orthorhombic ordered K0.5Li0.5TaO3 [Pmm2, #25] / PBE0@PBE / theoretical band gap 4.66 eV
SnOS [P213] / r2SCAN / theoretical band gap 0.56 eV
BaSnHf2O6 [Pmm2] / rSCAN / theoretical band gap 3.60 eV
trigonal Mg2ZnO3 [P-3m1, #164] / PBE / theoretical band gap 2.88 eV
hexagonal PBr3 [P63, #173], -0.5% (0001) biaxial strain / PBE0 / theoretical band gap 4.70 eV
trigonal ordered NbS1.5Te0.5 [P3m1, #156] / rev-vdW-DF2 / theoretical band gap 0.00 eV
orthorhombic BN [Fmm2, #42], +2.4% uniaxial deformation along [100] / HSE06 / theoretical band gap 4.68 eV; vs observed: unstrained BN (hexagonal, P63/mmc): band gap 6.4 eV (approximate)
trigonal Ta4RuS8 [P-3m1, #164] / LDA / theoretical band gap 0.00 eV
β-Si3N4 [P63/m, #176], at 5 GPa / r2SCAN / theoretical band gap 5.07 eV; vs observed: Si3N4 (amorphous) at ambient pressure: band gap 5.0 eV (approximate value)
γ-Sn3N4 / HSE06@PBE / theoretical band gap 1.55 eV; vs observed: band gap 1.55 eV (γ, spinel)
orthorhombic Ba3ZrTi2O9 [Amm2, #38], (001) biaxial strain, ε∥ = +2%, ε⊥ = 0 / LDA / theoretical band gap 2.10 eV
orthorhombic Au3Pb [Pmmn, #59] / r2SCAN / theoretical band gap 0.00 eV
monoclinic AsSb3 [Cm, #8] / optB88-vdW / theoretical band gap 0.00 eV
orthorhombic NbAl3 [Cmmm, #65] / LAK / theoretical band gap 0.00 eV; vs observed: NbAl3 (phase not stated): band gap 0 eV (metallic, no gap)
Ir2Cu3Al3 [C2/m] / PBEsol / theoretical band gap 0.00 eV
C14 Laves phase YRe2 / PBE / theoretical band gap 0.00 eV; vs observed: band gap 0 eV (C14, a metal, no gap)